First-principles data

rhombohedral ordered InP₀.₂₅As₀.₂₅Sb₀.₅ (R3m) (at 0.5 GPa) was studied in HSE06, where its volume equals 30.7 Å³ per atom.
Within SG4, trigonal Ge2 Sn2 Sr1 (P-3m1) is found to have a volume of 26.9 Å³ per atom.
rhombohedral ordered RuGe₀.₂₅Si₀.₇₅ (R3) (at 2 GPa) was studied in optB86b-vdW, where its volume equals 13.4 Å³ per atom.
orthorhombic S1 Se1 Te1 Zn3 (Imm2) was studied in r2SCAN, where its volume equals 23.5 Å³ per atom.